Calculated properties

At the transition-state theory on rev-vdW-DF2//r2SCAN+rVV10 level, the reaction [C11H19O2]* + Mo(CO)6 → [C11H19O2]Mo(CO)5* + CO at a full inhibitor layer of 2,2,6,6-tetramethyl-3,5-heptanedione (enol) (bound by Hthd + OH* → C11H19O2* + H2O; 1.4 per nm²) on a-SiO2 (4.1 OH/nm²) (A = 1.45 nm², P = 10 Pa) (remark: not checked against measurements; an unconfirmed saddle; one patch of a glass that a learned potential made; the reference layer relaxed to a lower form; the slab has a lower form; with estimated vibrations) shows a log10 of the first-order rate constant for reaction of the adsorbed species, in s⁻¹, at 250 °C of -7.3. According to transition-state theory on HSE06-D3(BJ)//r2SCAN+rVV10, the reaction Ru(dmbd)(CO)3 → Ru(dmbd)(CO)2* + CO (Ru(dmbd)(CO)3 = tricarbonyl(2,3-dimethylbutadiene)ruthenium) at a full inhibitor layer of acetic acid (bound by AcOH + NH2* → C2H3O2* + NH3; 4.3 per nm²) on amorphous Si3N4 with 4.3×10¹⁴ cm⁻² NH2 and 4.3×10¹⁴ cm⁻² NH (A = 1.16 nm², P = 10 Pa) (remark: not checked against measurements; a spectator ligand has slipped on or left its metal; its edge-sharing tetrahedra may be unusually reactive; one patch of a glass that a learned potential made; the slab has a lower form; with estimated vibrations) has a log10 of the first-order rate constant for reaction of the adsorbed species, in s⁻¹, at 250 °C of -11.7.